Calculated properties

Crystal & Space group & System & Method & Remark & Result & experiment \\
\hline
L12 FeNi3 & Pm-3m & - & r²SCAN & - & density of states within about 0.4 eV of the Fermi level 0.566 states/eV per atom; spin polarisation near the Fermi level -55.61 %; largest spin moment on one atom 3.161 μB & ordered moment = 2.97 μB (Cu3Au type, for Fe, ordered, neutron diffraction) \\
PdPtGe2(100) slab & Pmn21, no. 31 & slab thickness = 3.7 Å & r²SCAN & - & density of states within about 0.4 eV of the Fermi level 0.356 states/eV per atom & - \\
WNbSSe3 & P3m1, no. 156 & - & vdW-DF2 & doubtful & density of states within about 0.4 eV of the Fermi level 0.412 states/eV per atom & - \\
Si4CGe3 & R3m, no. 160 & neutral C on the Si site (site 2 of 4), periodic cell with 32 atoms & GGA-PBEsol & - & density of states within about 0.4 eV of the Fermi level 0.115 states/eV per atom & - \\